Pt₃InC (Pm3̄m)
functional: SevenNet-l3i5 (machine-learned potential)
V/N: 15.4 Å³ per atom